Formula  Symmetry  Case  Method  Work function [eV]  expt.
tetragonal Pt8Zr  No. 139  (301) face  r2SCAN  5.24  -
monoclinic Zr5ScN4  No. 12  (100) face  r2SCAN  3.30  -
tetragonal CuHf2Si2  No. 127  (310) face  r2SCAN  4.10  -
orthorhombic Ni5LaGe2  No. 71  (121) face, spin polarisation off  r2SCAN  3.98  -
CaCu4P2  P42/mnm  (211) surface  r2SCAN  4.09  -
SrNiAl4  Cmcm  (041) surface, no spin  r2SCAN  3.78  -
cubic In4SbTe3  No. 221  (110) face  r2SCAN+rVV10  4.46  -
orthorhombic PdGd  No. 63  (010) face  r2SCAN  2.97  -
hcp Co  No. 194  (0001) face  r2SCAN  5.00  work function = 5.2 eV (single crystal, (0001) face, angle-resolved photoemission)
monoclinic Pr6N5  No. 12  (10-1) face  r2SCAN  2.18  -
Hf4TiN4  I4/m  (001) surface  r2SCAN  2.82  -
orthorhombic BiRhCa  No. 62  (210) face  r2SCAN+rVV10  3.67  -
CaNi5Si2  I4/mmm  (100) surface, no spin  r2SCAN  3.85  -
monoclinic V2Nb2C3  No. 12  (001) face  r2SCAN  3.77  -
orthorhombic NiTi2Zr  No. 63  (021) face, spin polarisation off  r2SCAN  3.59  -
orthorhombic ScGe2  No. 63  (130) face  r2SCAN  4.18  -
AlTiN2  R-3m  (10-14) surface  r2SCAN  2.68  -
Ba6Sb3O  Cmc21  (110) surface  r2SCAN+rVV10  2.64  -
monoclinic GaNdC  No. 12  (11-2) face  r2SCAN  3.39  -
orthorhombic Cu3Pd4La2  No. 64  (100) face  r2SCAN  3.47  -
Chevrel-phase Mo6SmS8  -  (11-20) face  r2SCAN  5.21  -
orthorhombic W2SrO6  No. 62  (201) face  r2SCAN  2.78  -
trigonal Mn2CuO6  No. 162  (10-11) face  r2SCAN  6.97  -
orthorhombic AuGeTe  No. 31  (010) face  r2SCAN+D4  4.72  -
cubic NiSc2  No. 227  (100) face, spin polarisation off  r2SCAN+rVV10  3.41  -
trigonal In2BaGe2  No. 164  (0001) face  r2SCAN+rVV10  4.34  -
orthorhombic Ta4TiB6  No. 65  (101) face  r2SCAN  4.27  -
Ca5Al2Bi6  Pbam  (100) surface  r2SCAN  3.57  -
orthorhombic Pd4La3Ge4  No. 71  (114) face  r2SCAN  3.60  -
rock-salt InAs  No. 225  (210) face  r2SCAN  4.59  InAs (zincblende, F-43m): work function = 4.55 eV
cubic InPtGe  No. 216  (100) face  r2SCAN  4.58  -
Hf4TaN5  I4/m  (310) surface  r2SCAN  2.32  -